Q: What does r²SCAN give for Cu₂LaSc [P4/mmm]?
A: The nearest neighbours (Sc–Cu) is 2.76 Å and the nearest neighbours (La–Cu) is 3.22 Å.

Q: What does r²SCAN+rVV10 give for C13H14ClN3O3 [P-1]?
A: The nearest neighbours (C–Cl) is 1.74 Å.

Task: estimate the r²SCAN result for Ba₂Ca₄Sr₅ [C2/m].
Answer: nearest neighbours (Ca–Ca) 3.95 Å, nearest neighbours (Sr–Ca) 4.02 Å and nearest neighbours (Ba–Ca) 4.06 Å

Task: estimate the r²SCAN result for Au₇Pd₄ [P-1].
Answer: nearest neighbours (Au–Au) 2.82 Å and nearest neighbours (Pd–Au) 2.83 Å

Task: estimate the r²SCAN result for Zr4NS5 [C2/m].
Answer: nearest neighbours (Zr–N) 2.30 Å and nearest neighbours (Zr–S) 2.51 Å

Task: estimate the r²SCAN result for Au₂Ga₂SSe₃ [C2].
Answer: nearest neighbours (Au–S) 2.37 Å, nearest neighbours (Ga–Se) 2.37 Å and nearest neighbours (Au–Se) 2.43 Å

Q: What does r²SCAN+rVV10 give for C₁₀H₉BrN₄OS [P-1]?
A: The nearest neighbours (H–O) is 0.99 Å, the nearest neighbours (H–N) is 1.03 Å, the nearest neighbours (C–H) is 1.08 Å, the nearest neighbours (C–N) is 1.30 Å, the nearest neighbours (C–O) is 1.34 Å and the nearest neighbours (C–C) is 1.37 Å.

Task: estimate the r²SCAN result for SrAl4S7 [Pmn21].
Answer: nearest neighbours (Al–S) 2.22 Å and nearest neighbours (Sr–S) 3.10 Å

Task: estimate the r²SCAN+U result for F₅LaMn [C2/c].
Answer: nearest neighbours (Mn–F) 2.06 Å and nearest neighbours (La–F) 2.28 Å

Q: What does r²SCAN+rVV10 give for Br₄CaMg [P2/m]?
A: The nearest neighbours (Mg–Br) is 2.68 Å and the nearest neighbours (Ca–Br) is 2.86 Å.

Task: estimate the r²SCAN result for Al₂GeS₄ [Cccm].
Answer: nearest neighbours (Al–S) 2.25 Å and nearest neighbours (Ge–S) 2.93 Å

Q: What does r²SCAN+rVV10 give for Na₂P₂Se₆Tl₂ [C2/m]?
A: The nearest neighbours (P–Se) is 2.18 Å, the nearest neighbours (Na–Se) is 2.87 Å and the nearest neighbours (Tl–Se) is 3.24 Å.

Task: estimate the r²SCAN result for F₂Li₅PS₄ [Amm2].
Answer: nearest neighbours (Li–F) 1.94 Å and nearest neighbours (P–S) 2.04 Å

Q: What does r²SCAN+rVV10 give for La₆Sb₂Se₃Te [C2/m]?
A: The nearest neighbours (La–Se) is 3.05 Å, the nearest neighbours (La–Sb) is 3.19 Å and the nearest neighbours (La–Te) is 3.24 Å.

Task: estimate the r²SCAN result for Hf₄Ni₃Pd [Pmm2].
Answer: nearest neighbours (Ni–Ni) 2.64 Å, nearest neighbours (Hf–Ni) 2.66 Å and nearest neighbours (Hf–Pd) 2.70 Å

Q: What does r²SCAN give for Ge₄Ni₃PtY₂ [P-4m2]?
A: The nearest neighbours (Ni–Ge) is 2.31 Å, the nearest neighbours (Pt–Ge) is 2.49 Å and the nearest neighbours (Y–Ge) is 3.08 Å.

Task: estimate the r²SCAN+rVV10 result for BaBrSTl [R3m].
Answer: nearest neighbours (Ba–S) 3.08 Å, nearest neighbours (Tl–S) 3.12 Å and nearest neighbours (Ba–Br) 3.27 Å

Q: What does r²SCAN give for BaOsO5 [Imm2]?
A: The nearest neighbours (Os–O) is 1.73 Å and the nearest neighbours (Ba–O) is 2.63 Å.

Q: What does r²SCAN give for Cs₃F₆Gd [I4/m]?
A: The nearest neighbours (Gd–F) is 2.22 Å and the nearest neighbours (Cs–F) is 2.87 Å.

Task: estimate the r²SCAN+rVV10 result for C₁₄H₃₈N₄NiO₁₀ [P-1].
Answer: nearest neighbours (H–O) 0.98 Å, nearest neighbours (N–H) 1.02 Å, nearest neighbours (H–C) 1.09 Å, nearest neighbours (C–O) 1.26 Å and nearest neighbours (N–Ni) 2.06 Å

Q: What does r²SCAN give for Au₃C₃Ta₄V₂ [C2/c]?
A: The nearest neighbours (V–C) is 2.05 Å, the nearest neighbours (Ta–C) is 2.15 Å and the nearest neighbours (Ta–Au) is 2.85 Å.

Q: What does r²SCAN+U give for CuF₆NaNi [P-31c]?
A: The nearest neighbours (Cu–F) is 1.90 Å, the nearest neighbours (Ni–F) is 2.00 Å and the nearest neighbours (Na–F) is 2.30 Å.

Task: estimate the r²SCAN result for AuIn₂IrLi₂Mg₂ [P-4m2].
Answer: nearest neighbours (Ir–In) 2.76 Å, nearest neighbours (Li–In) 2.76 Å, nearest neighbours (Li–Mg) 2.77 Å and nearest neighbours (Mg–Au) 2.86 Å

Q: What does r²SCAN give for AgBa₂Mg₃ [R-3m]?
A: The nearest neighbours (Mg–Mg) is 3.18 Å, the nearest neighbours (Mg–Ag) is 3.28 Å and the nearest neighbours (Ba–Ag) is 3.73 Å.

Task: estimate the r²SCAN result for K₂MgP₂Zn [Ibam].
Answer: nearest neighbours (Zn–P) 2.53 Å, nearest neighbours (Mg–P) 2.60 Å and nearest neighbours (K–P) 3.21 Å

Task: estimate the r²SCAN result for Cu₂ErSi₂ [I4/mmm].
Answer: nearest neighbours (Si–Si) 2.33 Å, nearest neighbours (Cu–Si) 2.36 Å and nearest neighbours (Er–Si) 3.01 Å

Task: estimate the r²SCAN result for IrMnPt₆ [C2/m].
Answer: nearest neighbours (Mn–Pt) 2.75 Å, nearest neighbours (Ir–Pt) 2.76 Å and nearest neighbours (Pt–Pt) 2.76 Å

Q: What does r²SCAN give for LuAgSe2 [P-3m1]?
A: The nearest neighbours (Lu–Se) is 2.81 Å and the nearest neighbours (Ag–Se) is 2.90 Å.

Q: What does r²SCAN give for TlClO3 [R3m]?
A: The nearest neighbours (Cl–O) is 1.50 Å and the nearest neighbours (Tl–O) is 2.98 Å.

Q: What does r²SCAN give for CoErSi₂ [Cmcm]?
A: The nearest neighbours (Co–Si) is 2.19 Å and the nearest neighbours (Er–Si) is 2.99 Å.

Task: estimate the r²SCAN result for AgMnPd₄ [Pmmm].
Answer: nearest neighbours (Pd–Pd) 2.70 Å, nearest neighbours (Mn–Pd) 2.75 Å and nearest neighbours (Pd–Ag) 2.80 Å

Q: What does r²SCAN+U+rVV10 give for CuF₅Pd [P1]?
A: The nearest neighbours (Cu–F) is 1.84 Å and the nearest neighbours (Pd–F) is 1.91 Å.